Calculated properties

We ran DFT (PBEsol) on La2BiAsO4Te2 (Amm2) (remark: doubtful: the gap is so narrow that the bands may be inverted) and found that its reciprocal of the direction-averaged inverse hole effective mass is 0.739 m_e.
When Cd3Zn2Te5 (I-4m2) is calculated with DFT (PBEsol), the reciprocal of the direction-averaged inverse hole effective mass is 0.153 m_e, the GH is 16.95 GPa, the aggregate Young's modulus Y (VRH) is 45.17 GPa, the elastic constant C11 is 71.59 GPa and the elastic constant C12 is 24.35 GPa.